{"compound": "Bi2PbTe4", "space_group": "R3m, No. 160", "method": "rev-vdW-DF2", "calculated energy gap between occupied and unoccupied states [eV]": 0.195, "calculated largest energy gap near the Fermi level [eV]": 0.201, "lab value": "Bi2PbTe4 (phase not stated): band gap = 0.2 eV (approximate)"}
{"compound": "Sc4Y3N7", "space_group": "C2/m", "system": "Zr substituting for Sc (site 1 of 2), 1 in 12", "method": "optB88-vdW", "calculated energy gap between occupied and unoccupied states [eV]": 0.000}
{"compound": "skutterudite cobalt triantimonide", "method": "GGA-PBE", "calculated energy gap between occupied and unoccupied states [eV]": 0.139}
{"compound": "BiS3Sb", "space_group": "Cm, No. 8", "system": "Pb_Bi defect (3-fold site), 1 out of 6", "method": "HSE03", "calculated energy gap between occupied and unoccupied states [eV]": 0.176, "maximum local spin moment [Bohr magnetons]": 0.132}
{"compound": "GeRu", "space_group": "Pm-3m, No. 221", "method": "HSE", "calculated energy gap between occupied and unoccupied states [eV]": 0.000}
{"compound": "S3SeSn2", "space_group": "P1, No. 1", "system": "Nb_Sn defect (site 3 of 4), 1 out of 8", "method": "GGA-PBE", "remark": "doubtful: the moment doesn't fit the electron count, so bands are partly filled on this k-mesh", "calculated energy gap between occupied and unoccupied states [eV]": 0.000}
{"compound": "BeCdHgSe3", "space_group": "P3m1, No. 156", "system": "Au_Hg defect, 1 out of 4", "method": "GGA-PBEsol", "remark": "doubtful: the moment doesn't fit the electron count, so bands are partly filled on this k-mesh", "calculated energy gap between occupied and unoccupied states [eV]": 0.000}
{"compound": "GeSi", "space_group": "Imm2, No. 44", "system": "Sn_Ge defect, 1 out of 16", "method": "AM05", "calculated energy gap between occupied and unoccupied states [eV]": 0.000}
{"compound": "PtS4Sn", "space_group": "P3m1, No. 156", "system": "N_S defect (site 2 of 4), 25% N doping", "method": "PBE+D3(BJ)", "calculated energy gap between occupied and unoccupied states [eV]": 0.000}
{"compound": "Mo2SeTe7W2", "space_group": "P3m1, No. 156", "system": "neutral V_Mo defect (site 2 of 2), 36-atom supercell", "method": "rev-vdW-DF2", "calculated energy gap between occupied and unoccupied states [eV]": 0.000}
{"compound": "Ge3Si", "space_group": "P-4m2, No. 115", "method": "GFN1-xTB (tight binding)", "calculated energy gap between occupied and unoccupied states [eV]": 0.197}
{"compound": "As2In6P3Sb", "space_group": "P-4m2, No. 115", "system": "neutral In_i defect, 24-atom supercell", "method": "LAK", "calculated energy gap between occupied and unoccupied states [eV]": 0.000}
{"compound": "carbon (C)", "space_group": "R-3m, No. 166", "system": "B_C defect (site 2 of 2), 1 out of 64", "method": "LDA", "calculated energy gap between occupied and unoccupied states [eV]": 0.000}
{"compound": "wurtzite aluminum arsenide", "system": "Pb_Al defect, 12.5% Pb doping", "method": "LDA", "calculated energy gap between occupied and unoccupied states [eV]": 0.000}
{"compound": "Sn5Si", "space_group": "P-3m1", "system": "neutral Cu interstitial, 36-atom cell", "method": "LDA", "calculated energy gap between occupied and unoccupied states [eV]": 0.000}
{"compound": "Ag2Ga2Se3Te", "space_group": "Fmm2, No. 42", "method": "GGA-PBEsol", "calculated energy gap between occupied and unoccupied states [eV]": 0.000}
{"compound": "As5Ga4In2Sb", "space_group": "P3m1, No. 156", "method": "r²SCAN", "calculated energy gap between occupied and unoccupied states [eV]": 0.000}
{"compound": "BiSb3Se3Te3", "space_group": "Cm", "system": "neutral Sb-on-Se antisite (next to 3 Sb), 30-atom cell", "method": "PBE+D3(BJ)", "calculated energy gap between occupied and unoccupied states [eV]": 0.000}
{"compound": "AlGa3Sb4", "space_group": "R3m, No. 160", "method": "vdW-DF-C09", "calculated energy gap between occupied and unoccupied states [eV]": 0.079}
{"compound": "Ba3H6N2Se12Sr", "space_group": "P-6, No. 174", "system": "S_Se defect (2-fold site), 1 out of 12", "method": "HSE06@PBE", "calculated energy gap between occupied and unoccupied states [eV]": 0.755}
{"compound": "zinc blende cadmium selenide", "system": "Zn_Cd defect, 1 out of 16", "method": "HSE06+D3(BJ)", "calculated energy gap between occupied and unoccupied states [eV]": 1.694}
{"compound": "Ge6Si7Sn", "space_group": "Cm, No. 8", "method": "GFN1-xTB (tight binding)", "calculated energy gap between occupied and unoccupied states [eV]": 0.000}
{"compound": "Ge3Si8Sn", "space_group": "P3m1, No. 156", "system": "neutral V_Ge defect (site 3 of 3), 36-atom supercell", "method": "GFN1-xTB (tight binding)", "calculated energy gap between occupied and unoccupied states [eV]": 0.000}
{"compound": "AsIn3PSb", "space_group": "P3m1, No. 156", "system": "Cd_In defect (next to 1 As and 3 Sb), 1 out of 12", "method": "HSE06+D3(BJ)", "calculated energy gap between occupied and unoccupied states [eV]": 0.000}